Calculated properties

With SevenNet-l3i5 (machine-learned potential), we obtain for Ge2Sn4Se5Te (P3m1) (biaxial ε∥ = -0.5%, (11-20) plane) an E_strain of 0.263 meV/atom and a direction-averaged in-plane stress σip (positive for tension) of -0.305 GPa.

With DFT (r2SCAN), we obtain for Hg2Mg4SeTe5 (P3m1) (under uniaxial strain of -1.6% in the [11-20] direction) an E_strain of 1.005 meV/atom and an axial stress under uniaxial loading (tensile positive) of -0.610 GPa.